Computed values

According to TASK on r2SCAN geometries, V-substituted SiGe (F-43m, 1.56% V occupancy on the Ge site, 3.7×10²⁰ cm⁻³) (ordered alloy, periodic array of neutral dopants, at the undoped r2SCAN lattice, no spin-orbit coupling) (remark: not checked against measurements) has a majority-channel V d-level centroid in the conduction band, E − E_VBM of 1.36 eV, an onset of the majority-spin V d-derived states in the conduction band above the VBM of 1.07 eV, a top of the majority-spin V d level in the conduction band above the valence band edge of 1.60 eV, a fractional occupation of the majority-spin V d level in the CB of 0.0 % and a share on V of the majority-spin V d level in the conduction band of 47 %.